Computed values

We ran Boltzmann equation in r2SCAN+U on Cu2NiO3 in Pmmn and found that its κC/(κP + κC) at T = 300 K (r2SCAN+U phonon BTE) is 1.78 % and its mean phonon Γ/ω (r2SCAN+U, 300 K) is 1.5 %.
We ran Boltzmann equation in r2SCAN+U on Cu2CdO4 in I41/a and found that its κC/(κP + κC) at T = 300 K (r2SCAN+U phonon BTE) is 3.93 %, its ratio of maximum to minimum directional lattice thermal conductivity at 300 K from the Boltzmann transport equation with r2SCAN+U is 1.26, its minimum over directions of the lattice thermal conductivity κl at 300 K from Boltzmann transport using r2SCAN with a Hubbard U correction is 8.50 W m-1 K-1, its mean phonon Γ/ω (r2SCAN+U, 300 K) is 1.5 % and its κl,avg at T = 300 K from r²SCAN+U is 9.24 W m-1 K-1.